DFT results

Within DFT-r2SCAN, GaZn2Ir6Hf3 (No. 71) (remark: without LO-TO splitting) is found to have a maximum zone-center phonon frequency (no LO-TO splitting) of 190 cm-1.
ZrSc2CdO (No. 123) was studied in DFT-PBEsol (remark: without LO-TO splitting), where its maximum zone-center phonon frequency (no LO-TO splitting) equals 502 cm-1.
Within DFT-PBEsol, InAu2 (No. 140) (remark: without LO-TO splitting) is found to have a maximum zone-center phonon frequency (no LO-TO splitting) of 174 cm-1.
Within r2SCAN+rVV10, Pt2ZrS5Se (No. 8) (remark: without LO-TO splitting) is found to have a maximum zone-center phonon frequency (no LO-TO splitting) of 367 cm-1.